a single W adatom on one layer of pseudomorphic Ir on Ru(0001) by transition-state theory on r2SCAN+rVV10 (remark: not checked against measurements; the added element's arrangement is assumed) => rate per path of hopping in the easiest direction (25 °C) 5.2 s⁻¹, rate per path of hopping in the easiest direction (100 °C) 1200 s⁻¹, rate per path of hopping in the easiest direction (250 °C) 600000 s⁻¹, rate per path of hopping in the easiest direction (400 °C) 1.9e+07 s⁻¹
thermal ALD of NiSi on Ni/Si-terminated NiSi(111) from NiCp2, then SiH4, then H2, doses: 10 Pa for 2 s then 100 Pa for 10 s then 100 Pa for 10 s, with 5 s purges by a mean-field microkinetic model on RPBE//rev-vdW-DF2 (worse than guessing on published processes) (remark: this model missed its lab check; the model has no sink for the precursor's carbon, so any that stays limits growth; no growth of NiSi; that may be false, as this functional puts deposition too far uphill; not yet steady) => net Ni growth per cycle (200 °C) 0.0090 atoms/nm², net Si growth per cycle (200 °C) 0.011 atoms/nm², net Ni growth per cycle (300 °C) 0.00 atoms/nm², net Si growth per cycle (300 °C) 0.044 atoms/nm²
reduced-density amorphous InGaZnO4 (ρ = 5.53 g cm⁻³), O atom (bonded to 1 Ga and 2 Zn; to 2 Ga and 1 Zn without the defect; 3.50 Å from the defect) at an O vacancy holding one H (charge +1; as H on metal; the missing O was bonded to 2 In, 1 Ga and 1 Zn; nearest metals Ga at 1.8 Å, In at 2.2 Å, In at 2.6 Å, Zn at 3.6 Å and Zn at 3.7 Å) by DFT (r2SCAN) (remark: not checked against measurements; a learned potential made the glass; includes a lasting rearrangement of the glass; without the cell's charged background, about 0.2 eV higher per unit of positive charge; with the core hole its sign may differ) => initial-state O 1s binding-energy shift (relative to its element's mean in the defect-free film) -0.40 eV, initial-state O 1s binding-energy shift (relative to the same atom without the defect) 0.37 eV
hydrolytic Si–O bond scission by H3O⁺ in aqueous acid for silicon oxynitride modeled as the Si(NH2)2(OH)-OSiH3 cluster, plus 3 explicit H2O, etchant conc. 1 M, proceeding associatively by PBE0-D3(BJ)/SMD//B3LYP-D4 (remark: this method missed its lab check) => Gibbs energy of the fourth transition state relative to the separated reactants (Si-O forms, 25 °C) -25.1 kJ/mol, Gibbs energy of the fourth intermediate relative to the separated reactants (adduct, 25 °C) -39.2 kJ/mol, Gibbs energy of the fifth transition state relative to the separated reactants (3 H transfers, 25 °C) -15.5 kJ/mol, Gibbs energy of the fifth intermediate relative to the separated reactants (adduct, 25 °C) -16.8 kJ/mol, Gibbs energy of the sixth transition state relative to the separated reactants (Si-O breaks, 25 °C) -9.0 kJ/mol, Gibbs energy of the product complex relative to the separated reactants (25 °C) -58.7 kJ/mol
Mo/o-Hf0.5Zr0.5O2/Mo stack in short circuit ((001)-oriented Pca2_1 film, (110)-oriented metal), 8 cation planes thick, ordered alloy, bcc Mo strained to fit the film, abrupt single-domain model, polarization counted from cubic fluorite, with 1/6 O removed for each outermost cation at its top interface, polarized toward the top interface by r2SCAN+rVV10 (remark: not checked against measurements; includes any change in the interface's reconstruction) => energy change from the stoichiometric interface (relative to O2 at 0 K, uncorrected) 4.29 eV per O removed
vapor-phase oxidative addition (OA) step RhCl(CO)2 + SiH4 → RhH(SiH3)Cl(CO)2 by PW6B95-D3(BJ)//ωB97X-D3(BJ) (remark: the same calculation in ωB97M-V missed its lab check on transition metals' reaction enthalpies) => reaction enthalpy at 298 K -72.6 kJ/mol
reaction of adsorbed Mo(CO)6 with adsorbed O to give adsorbed Mo(CO)5 and adsorbed CO2 on Mo(110) pre-covered with 9.1 O atoms per nm², 1.75 nm² surface supercell by harmonic transition-state theory on r2SCAN+rVV10//rev-vdW-DF2 (remark: the same calculation in rev-vdW-DF2 missed its lab check on clean surfaces' barriers; the barrier may be too high, as the path starts above the reactants' lowest state; the saddle has no imaginary mode on a rigid slab; may be too fast, as any rise to the separated fragments isn't counted) => log10 of the forward rate constant in s⁻¹ (200 °C, per site at unit coverages) -15.8, log10 of the forward rate constant in s⁻¹ (300 °C, per site at unit coverages) -10.9, log10 of the forward rate constant in s⁻¹ (400 °C, per site at unit coverages) -7.5
amorphous mixed oxide of indium, gallium and zinc in the atomic proportions 4:2:3, O atom (bonded to 1 In, 1 Ga and 1 Zn; 2.79 Å from the defect) at an O vacancy (charge 0; the missing O was bonded to 2 In, 1 Ga and 1 Zn; nearest metals In at 1.7 Å, Zn at 1.9 Å, In at 2.5 Å, Ga at 2.6 Å and Zn at 3.5 Å) by DFT (r2SCAN) (remark: not checked against measurements; a learned potential made the glass; it may ionize in a larger cell; with the core hole its sign may differ) => initial-state O 1s binding-energy shift (relative to its element's mean in the defect-free film) -0.07 eV, initial-state O 1s binding-energy shift (relative to the same atom without the defect) 0.20 eV
gas-phase reaction Zn(acac)2(NH2Me) → Zn(acac)2 + MeNH2, acac: acetylacetonato by r2SCAN-D4//PBE0-D3(BJ) (remark: not checked against measurements) => bond dissociation enthalpy at 298 K 47.8 kJ/mol
IrAl (#221), exchange of a host Al atom with a neighboring Al vacancy, 2.99 Å hop along (1, 0, 0) in fractional coordinates by RPBE (remark: not checked against measurements) => energy barrier 2.16 eV
monoclinic zirconium(IV) oxide, Pt_Zr, lowest-energy configuration for each charge state by DD-r2SCAN (remark: not checked against measurements) => lowest principal value of the elastic dipole (positive if it expands the crystal) (charge -2, Fermi level at the valence band top) -1.2 eV, middle principal value of the elastic dipole (positive if it expands the crystal) (charge -2, Fermi level at the valence band top) 9.1 eV, highest principal value of the elastic dipole (positive if it expands the crystal) (charge -2, Fermi level at the valence band top) 13.1 eV
dehydrated a-SiO2 (1.4 free OH nm⁻², strained and exposed Si), reaction [C2H6N]* + MoCl5 → Cl* + [C2H6N]MoCl4 at a full inhibitor layer of (dimethylamino)trimethylsilane (bound by SiMe3(NMe2) → SiC3H9* + C2H6N*; 0.7 per nm²), 1.45 nm² surface unit cell by optB88-vdW//r2SCAN+rVV10 (remark: not checked against measurements; one patch of a glass that a learned potential made; the slab has a lower form) => transition-state energy (relative to the separated reactants) 0.59 eV, activation barrier (from the adsorbed state) 1.72 eV, reaction energy (from the separated reactants to the adsorbed products) -0.85 eV, reaction energy (from the separated reactants to the separated products) -0.17 eV
β-trisilicon tetranitride, C_Si, defect charge -2, C in a relaxed off-site position, scattering by free carriers excluded, 1e20 defects per cm³, mean over crystal directions by HSE06 (partly with r2SCAN force constants) + T-matrix and Boltzmann transport (remark: the same calculation in r2SCAN missed its lab check on dopants that give free carriers; the defect's scattering is probably a little low; this method makes the pure crystal's conductivity far too high) => lattice thermal conductivity at 200 K 171 W/(m K), lattice thermal conductivity at 400 K 85.3 W/(m K), lattice thermal conductivity at 600 K 58.4 W/(m K)
an isolated pair of neutral Be and Ga atoms, lowest electronic state found by scalar-relativistic r2SCAN => highest occupied orbital energy (1.4 Å apart) -5.36 eV, highest occupied orbital energy (1.5 Å apart) -5.13 eV, highest occupied orbital energy (1.6 Å apart) -4.94 eV, highest occupied orbital energy (1.8 Å apart) -4.63 eV, highest occupied orbital energy (2 Å apart) -4.31 eV, highest occupied orbital energy (2.2 Å apart) -4.05 eV
the reaction H2* → 2 H* on Ir(111) precovered with 1.2 (MeCp) per nm², 1.61 nm² cell by harmonic transition-state theory on rev-vdW-DF2 (remark: this method missed its lab check on clean surfaces' barriers; a stray imaginary mode, so a lower structure may lie near; the saddle is mainly another motion than the bond's breaking) => log10 of the forward rate constant in s⁻¹ (200 °C) 11.1, log10 of the forward rate constant in s⁻¹ (300 °C) 11.3, log10 of the forward rate constant in s⁻¹ (400 °C) 11.5, log10 of the backward rate constant in s⁻¹ (300 °C, per site at unit coverages) 7.1, log10 of the reaction probability per collision from the gas (300 °C, if the layer doesn't block it) -0.8
CN adsorbed on the Rh (211) facet by RPBE//rev-vdW-DF2 (remark: the same calculation in rev-vdW-DF2 missed its lab check) => formation energy (against CH4(g), NH3(g) and H2(g)) 1.94 eV